Relaxed structures from a DFT study of Hf(N(CH3)2)3Cp adsorbed on Si-terminated HfSi(210) (axes b < c < a)

They can include metastable forms and reference structures, such as a clean host or a free molecule. Learned potentials proposed many of the starting structures, and made any amorphous part.

A slab (C11H23Hf49N3Si48), relaxed in rev-vdW-DF2 with the first 40 atoms held:
134
Lattice="14.6273 0 0 -0.3528 14.6231 0 0 0 27.5" pbc="T T F"
Si 0.354 1.42 6
Si 6.852 2.216 6
Si 11.236 5.076 6
Si 3.107 5.872 6
Si 7.491 8.732 6
Si 13.99 9.527 6
Si 3.746 12.387 6
Si 10.244 13.183 6
Hf 12.425 0.544 6.156
Hf 2.293 3.295 6.156
Hf 8.68 4.2 6.156
Hf 13.176 6.951 6.156
Hf 4.935 7.856 6.156
Hf 9.431 10.607 6.156
Hf 1.19 11.512 6.156
Hf 5.686 14.262 6.156
Hf 9.094 0.878 6.669
Hf 13.59 3.629 6.669
Hf 5.349 4.534 6.669
Hf 9.845 7.285 6.669
Hf 1.604 8.19 6.669
Hf 6.1 10.94 6.669
Hf 12.486 11.846 6.669
Hf 2.355 14.596 6.669
Si 4.535 1.957 6.825
Si 11.034 2.753 6.825
Si 0.79 5.613 6.825
Si 7.289 6.409 6.825
Si 11.673 9.269 6.825
Si 3.543 10.065 6.825
Si 7.928 12.925 6.825
Si -0.201 13.721 6.825
Si 4.901 0.217 8.543
Si 9.285 3.077 8.543
Si 1.156 3.873 8.543
Si 5.54 6.732 8.543
Si 12.038 7.528 8.543
Si 1.795 10.388 8.543
Si 8.293 11.184 8.543
Si 12.677 14.044 8.543
Hf 0.348 1.286 8.755
Hf 6.716 2.212 8.756
Hf 11.237 4.94 8.756
Hf 2.982 5.857 8.771
Hf 7.487 8.599 8.756
Hf 13.855 9.522 8.76
Hf 3.743 12.252 8.761
Hf 10.105 13.181 8.762
Hf 11.656 1.623 9.241
Hf 3.393 2.554 9.22
Hf 14.272 6.21 9.246
Hf 4.17 8.935 9.242
Hf 10.528 9.865 9.247
Hf 0.421 12.59 9.245
Hf 6.784 13.527 9.248
Hf 7.909 5.272 9.254
Si 9.761 7.241 9.348
Si 2.269 14.553 9.345
Si 9.055 0.803 9.354
Si 13.506 3.588 9.35
Si 5.323 4.437 9.43
Si 1.568 8.104 9.351
Si 6.018 10.903 9.353
Si 12.447 11.765 9.352
Hf 4.804 0.226 11.177
Hf 9.295 2.999 11.181
Hf 1.067 3.881 11.179
Hf 5.546 6.66 11.197
Hf 11.955 7.54 11.185
Hf 1.802 10.302 11.184
Hf 8.206 11.199 11.188
Hf 12.682 13.96 11.186
Si 7.366 1.103 11.333
Si 10.097 5.588 11.336
Si 13.83 1.929 11.356
Si 3.642 4.742 11.366
Si -0.104 8.392 11.366
Si 6.345 9.245 11.352
Si 10.776 12.053 11.368
Si 2.596 12.891 11.366
Hf 1.477 0.588 11.609
Hf 12.378 4.258 11.618
Hf 2.261 6.997 11.624
Hf 8.644 7.934 11.618
Hf 13.142 10.649 11.623
Hf 4.887 11.577 11.624
Hf 9.392 14.307 11.617
Hf 6.004 3.352 11.941
Si 11.511 1.643 12.043
Si 3.367 2.397 11.977
Si 7.783 5.33 12.052
Si 14.299 6.066 12.065
Si 4.017 8.969 12.052
Si 10.565 9.728 12.061
Si 0.271 12.61 12.062
Si 6.806 13.391 12.06
H 5.966 7.239 13.748
H 8.177 8.088 13.879
H 9.433 2.489 13.972
H 5.275 1.161 14.233
H 10.301 5.045 14.162
H 7.035 1.409 14.319
N 5.877 3.215 14.294
H 4.216 4.573 14.368
H 3.771 2.862 14.458
C 6.069 1.79 14.678
C 4.522 3.602 14.786
C 6.093 6.951 14.821
C 9.416 3.117 14.864
H 9.427 7.225 14.862
C 8.387 7.573 14.863
C 9.903 4.443 14.977
H 5.353 6.163 15.05
N 7.45 6.514 15.086
Hf 7.402 4.508 15.427
H 5.813 7.841 15.418
H 8.278 8.399 15.594
H 6.01 1.649 15.774
H 4.493 3.665 15.886
C 8.96 2.707 16.148
C 9.742 4.855 16.325
H 8.544 1.732 16.394
H 10 5.829 16.735
C 9.169 3.781 17.052
N 6.339 4.643 17.189
H 6.309 6.749 17.389
H 6.385 2.543 17.517
C 6.089 3.476 18.018
C 6.052 5.846 17.953
H 8.922 3.785 18.11
H 4.98 5.9 18.231
H 5.015 3.382 18.275
H 6.63 5.864 18.901
H 6.647 3.53 18.978

A slab (C11H23Hf49N3Si48), relaxed in rev-vdW-DF2 with the first 40 atoms held:
134
Lattice="14.6273 0 0 -0.3528 14.6231 0 0 0 27.5" pbc="T T F"
Si 0.354 1.42 6
Si 6.852 2.216 6
Si 11.236 5.076 6
Si 3.107 5.872 6
Si 7.491 8.732 6
Si 13.99 9.527 6
Si 3.746 12.387 6
Si 10.244 13.183 6
Hf 12.425 0.544 6.156
Hf 2.293 3.295 6.156
Hf 8.68 4.2 6.156
Hf 13.176 6.951 6.156
Hf 4.935 7.856 6.156
Hf 9.431 10.607 6.156
Hf 1.19 11.512 6.156
Hf 5.686 14.262 6.156
Hf 9.094 0.878 6.669
Hf 13.59 3.629 6.669
Hf 5.349 4.534 6.669
Hf 9.845 7.285 6.669
Hf 1.604 8.19 6.669
Hf 6.1 10.94 6.669
Hf 12.486 11.846 6.669
Hf 2.355 14.596 6.669
Si 4.535 1.957 6.825
Si 11.034 2.753 6.825
Si 0.79 5.613 6.825
Si 7.289 6.409 6.825
Si 11.673 9.269 6.825
Si 3.543 10.065 6.825
Si 7.928 12.925 6.825
Si -0.201 13.721 6.825
Si 4.901 0.217 8.543
Si 9.285 3.077 8.543
Si 1.156 3.873 8.543
Si 5.54 6.732 8.543
Si 12.038 7.528 8.543
Si 1.795 10.388 8.543
Si 8.293 11.184 8.543
Si 12.677 14.044 8.543
Hf 0.349 1.286 8.755
Hf 6.716 2.212 8.755
Hf 11.237 4.941 8.756
Hf 2.982 5.856 8.772
Hf 7.488 8.599 8.756
Hf 13.855 9.522 8.759
Hf 3.743 12.252 8.761
Hf 10.105 13.181 8.762
Hf 11.656 1.623 9.241
Hf 3.394 2.554 9.221
Hf 14.272 6.21 9.246
Hf 4.17 8.935 9.241
Hf 10.529 9.865 9.248
Hf 0.421 12.591 9.245
Hf 6.785 13.527 9.247
Hf 7.909 5.272 9.254
Si 9.761 7.242 9.349
Si 2.269 14.554 9.345
Si 9.055 0.803 9.354
Si 13.507 3.588 9.351
Si 5.323 4.437 9.431
Si 1.568 8.104 9.351
Si 6.018 10.903 9.353
Si 12.447 11.765 9.353
Hf 4.805 0.227 11.177
Hf 9.297 3.001 11.181
Hf 1.069 3.881 11.18
Hf 5.544 6.66 11.197
Hf 11.956 7.541 11.185
Hf 1.801 10.303 11.183
Hf 8.207 11.2 11.187
Hf 12.682 13.961 11.186
Si 7.367 1.102 11.329
Si 10.097 5.589 11.332
Si 6.344 9.246 11.348
Si 13.831 1.93 11.356
Si 3.644 4.741 11.372
Si -0.104 8.393 11.365
Si 10.776 12.053 11.368
Si 2.596 12.892 11.366
Hf 1.478 0.589 11.609
Hf 12.378 4.259 11.619
Hf 2.261 6.997 11.624
Hf 8.643 7.937 11.62
Hf 13.143 10.65 11.623
Hf 4.887 11.578 11.623
Hf 9.393 14.308 11.618
Hf 6.009 3.351 11.944
Si 11.512 1.643 12.043
Si 3.37 2.397 11.981
Si 4.015 8.971 12.049
Si 7.785 5.332 12.051
Si 14.299 6.067 12.065
Si 10.566 9.729 12.062
Si 0.271 12.611 12.062
Si 6.806 13.391 12.059
H 5.88 7.201 13.703
H 8.028 8.154 13.836
H 9.537 2.614 13.983
H 10.297 5.206 14.15
H 5.421 1.122 14.24
H 7.166 1.459 14.31
N 5.919 3.205 14.297
H 4.194 4.479 14.398
H 3.837 2.747 14.486
C 6.186 1.792 14.678
C 4.554 3.524 14.808
C 6.012 6.928 14.781
H 9.33 7.348 14.814
C 8.277 7.653 14.82
C 9.489 3.25 14.868
C 9.92 4.596 14.969
H 5.308 6.108 15.01
N 7.385 6.559 15.058
Hf 7.413 4.555 15.412
H 5.685 7.811 15.364
H 8.142 8.479 15.546
H 6.143 1.648 15.775
H 4.536 3.582 15.908
C 9.047 2.833 16.154
C 9.739 5.013 16.314
H 8.673 1.844 16.409
H 9.956 6.001 16.714
C 9.21 3.924 17.049
N 6.345 4.665 17.173
H 6.207 6.769 17.347
H 6.489 2.573 17.525
C 5.993 5.861 17.921
C 6.151 3.497 18.016
H 8.961 3.928 18.107
H 4.918 5.864 18.193
H 5.082 3.356 18.274
H 6.564 5.919 18.872
H 6.705 3.588 18.974

A slab (C11H23Hf49N3Si48), relaxed in rev-vdW-DF2 with the first 40 atoms held:
134
Lattice="14.6273 0 0 -0.3528 14.6231 0 0 0 27.5" pbc="T T F"
Si 0.354 1.42 6
Si 6.852 2.216 6
Si 11.236 5.076 6
Si 3.107 5.872 6
Si 7.491 8.732 6
Si 13.99 9.527 6
Si 3.746 12.387 6
Si 10.244 13.183 6
Hf 12.425 0.544 6.156
Hf 2.293 3.295 6.156
Hf 8.68 4.2 6.156
Hf 13.176 6.951 6.156
Hf 4.935 7.856 6.156
Hf 9.431 10.607 6.156
Hf 1.19 11.512 6.156
Hf 5.686 14.262 6.156
Hf 9.094 0.878 6.669
Hf 13.59 3.629 6.669
Hf 5.349 4.534 6.669
Hf 9.845 7.285 6.669
Hf 1.604 8.19 6.669
Hf 6.1 10.94 6.669
Hf 12.486 11.846 6.669
Hf 2.355 14.596 6.669
Si 4.535 1.957 6.825
Si 11.034 2.753 6.825
Si 0.79 5.613 6.825
Si 7.289 6.409 6.825
Si 11.673 9.269 6.825
Si 3.543 10.065 6.825
Si 7.928 12.925 6.825
Si -0.201 13.721 6.825
Si 4.901 0.217 8.543
Si 9.285 3.077 8.543
Si 1.156 3.873 8.543
Si 5.54 6.732 8.543
Si 12.038 7.528 8.543
Si 1.795 10.388 8.543
Si 8.293 11.184 8.543
Si 12.677 14.044 8.543
Hf 0.347 1.292 8.761
Hf 6.718 2.211 8.761
Hf 11.237 4.938 8.751
Hf 2.974 5.864 8.756
Hf 7.49 8.593 8.762
Hf 13.856 9.523 8.758
Hf 3.743 12.253 8.761
Hf 10.111 13.174 8.757
Hf 11.66 1.63 9.239
Hf 3.391 2.557 9.232
Hf 7.916 5.28 9.247
Hf 14.27 6.207 9.236
Hf 4.166 8.933 9.248
Hf 10.53 9.863 9.249
Hf 0.423 12.591 9.248
Hf 6.783 13.519 9.245
Si 9.056 0.791 9.348
Si 9.767 7.243 9.347
Si 13.497 3.601 9.416
Si 5.312 4.453 9.352
Si 1.563 8.106 9.357
Si 6.019 10.899 9.353
Si 12.448 11.761 9.353
Si 2.272 14.557 9.351
Hf 4.817 0.217 11.182
Hf 9.297 2.978 11.18
Hf 1.066 3.878 11.225
Hf 5.549 6.644 11.189
Hf 11.961 7.537 11.174
Hf 1.806 10.309 11.185
Hf 8.207 11.185 11.187
Hf 12.683 13.953 11.179
Si 13.823 1.929 11.332
Si 10.097 5.562 11.298
Si 7.384 1.078 11.369
Si 3.636 4.737 11.365
Si -0.1 8.403 11.35
Si 6.347 9.235 11.367
Si 10.778 12.04 11.36
Si 2.593 12.898 11.367
Hf 1.485 0.607 11.623
Hf 6.012 3.337 11.618
Hf 2.272 7 11.639
Hf 8.634 7.905 11.613
Hf 13.142 10.649 11.623
Hf 4.886 11.569 11.622
Hf 9.391 14.291 11.615
Hf 12.378 4.27 11.872
Si 11.512 1.605 12.031
Si 3.431 2.401 12.013
Si 14.306 6.084 12.007
Si 7.777 5.299 12.062
Si 4.028 8.97 12.058
Si 10.556 9.709 12.066
Si 0.271 12.613 12.07
Si 6.808 13.37 12.062
H 1.828 7.691 13.856
H 1.214 1.35 13.958
H 2.151 5.893 14.004
H 10.538 6.008 14.024
H 12.156 6.753 14.013
H 14.12 1.776 14.236
H 10.27 3.632 14.195
N 12.158 4.627 14.285
H 2.994 3.064 14.525
C 11.541 5.969 14.483
C 1.756 6.787 14.527
H -0.165 8.592 14.5
C 0.509 1.901 14.637
N 0.896 3.292 14.74
H 11.601 2.623 14.793
C 11.183 3.638 14.816
N 0.386 6.605 14.957
C 2.252 3.4 15.274
Hf 14.163 4.751 15.275
H 2.452 7.023 15.36
C -0.18 7.885 15.355
H 2.504 4.438 15.541
H 0.585 1.371 15.61
H 11.42 6.21 15.556
H 13.403 7.783 15.678
H 10.877 3.883 15.848
H 2.383 2.775 16.18
H 0.394 8.351 16.183
H 12.584 2.626 17.124
C 13.188 3.514 17.291
C 12.708 4.849 17.411
H 11.669 5.161 17.369
H 0.623 2.681 17.46
C -0.037 3.543 17.473
C 13.812 5.695 17.644
C 0.357 4.892 17.663
H 1.373 5.25 17.814
H 13.777 6.772 17.785

A slab (C11H23Hf49N3Si48), relaxed in rev-vdW-DF2 with the first 40 atoms held:
134
Lattice="14.6273 0 0 -0.3528 14.6231 0 0 0 27.5" pbc="T T F"
Si 0.354 1.42 6
Si 6.852 2.216 6
Si 11.236 5.076 6
Si 3.107 5.872 6
Si 7.491 8.732 6
Si 13.99 9.527 6
Si 3.746 12.387 6
Si 10.244 13.183 6
Hf 12.425 0.544 6.156
Hf 2.293 3.295 6.156
Hf 8.68 4.2 6.156
Hf 13.176 6.951 6.156
Hf 4.935 7.856 6.156
Hf 9.431 10.607 6.156
Hf 1.19 11.512 6.156
Hf 5.686 14.262 6.156
Hf 9.094 0.878 6.669
Hf 13.59 3.629 6.669
Hf 5.349 4.534 6.669
Hf 9.845 7.285 6.669
Hf 1.604 8.19 6.669
Hf 6.1 10.94 6.669
Hf 12.486 11.846 6.669
Hf 2.355 14.596 6.669
Si 4.535 1.957 6.825
Si 11.034 2.753 6.825
Si 0.79 5.613 6.825
Si 7.289 6.409 6.825
Si 11.673 9.269 6.825
Si 3.543 10.065 6.825
Si 7.928 12.925 6.825
Si -0.201 13.721 6.825
Si 4.901 0.217 8.543
Si 9.285 3.077 8.543
Si 1.156 3.873 8.543
Si 5.54 6.732 8.543
Si 12.038 7.528 8.543
Si 1.795 10.388 8.543
Si 8.293 11.184 8.543
Si 12.677 14.044 8.543
Hf 0.351 1.288 8.757
Hf 6.718 2.21 8.761
Hf 11.234 4.939 8.758
Hf 2.967 5.869 8.764
Hf 7.485 8.599 8.756
Hf 13.852 9.523 8.753
Hf 3.747 12.252 8.756
Hf 10.118 13.167 8.769
Hf 11.66 1.621 9.247
Hf 3.391 2.557 9.245
Hf 7.91 5.28 9.243
Hf 0.425 12.584 9.223
Hf 6.782 13.522 9.244
Si 9.058 0.792 9.35
Hf 14.274 6.216 9.25
Si 9.76 7.242 9.348
Hf 4.164 8.936 9.25
Hf 10.538 9.866 9.251
Si 2.274 14.558 9.344
Si 13.509 3.589 9.351
Si 5.309 4.453 9.354
Si 1.563 8.115 9.354
Si 6.016 10.898 9.353
Si 12.466 11.75 9.427
Hf 4.817 0.229 11.185
Hf 9.292 2.985 11.186
Hf 1.067 3.883 11.186
Hf 5.54 6.647 11.188
Hf 11.933 7.533 11.188
Hf 1.804 10.313 11.183
Hf 8.197 11.191 11.174
Hf 12.68 13.967 11.186
Si 10.082 5.572 11.344
Si -0.131 8.41 11.322
Si 10.773 12.051 11.346
Si 2.61 12.902 11.35
Si 7.385 1.079 11.366
Si 13.832 1.927 11.366
Si 3.633 4.741 11.373
Si 6.334 9.236 11.369
Hf 1.499 0.611 11.609
Hf 6 3.334 11.623
Hf 12.373 4.257 11.616
Hf 2.248 6.997 11.62
Hf 8.612 7.901 11.612
Hf 4.887 11.568 11.623
Hf 9.397 14.306 11.622
Hf 13.111 10.65 11.947
Si 0.3 12.642 11.978
Si 11.512 1.646 12.069
Si 3.417 2.411 12.063
Si 7.758 5.289 12.051
Si 14.294 6.072 12.055
Si 4.009 8.962 12.067
Si 10.508 9.723 12.055
Si 6.807 13.375 12.061
H 11.41 7.166 13.634
H 9.074 7.439 13.862
H 10.508 12.802 14.095
H 14.233 8.736 14.23
H 0.725 10.116 14.22
H 8.573 10.926 14.244
N 13.283 10.663 14.295
H 12.986 12.776 14.538
C -0.227 9.74 14.645
H 0.056 12.257 14.564
C 11.513 7.429 14.717
C 9.178 7.84 14.913
H 12.534 7.824 14.866
C 13.661 11.978 14.877
C 10.201 12.266 14.994
N 10.492 8.375 15.117
H 8.39 8.581 15.082
C 9.183 11.282 15.073
H 11.449 6.473 15.274
H 8.983 6.946 15.538
Hf 11.412 10.141 15.522
H -0.109 9.658 15.741
H 13.665 11.945 15.984
C 10.757 12.421 16.295
C 9.125 10.817 16.411
H 11.546 13.118 16.569
H 8.462 10.047 16.798
H 11.935 7.519 17.18
N 12.418 9.586 17.233
C 10.094 11.524 17.168
C 12.481 8.243 17.794
H 12.924 11.559 17.848
H 13.529 7.894 17.891
C 13.02 10.515 18.177
H 10.297 11.39 18.227
H 14.1 10.31 18.312
H 12.038 8.219 18.81
H 12.547 10.434 19.177
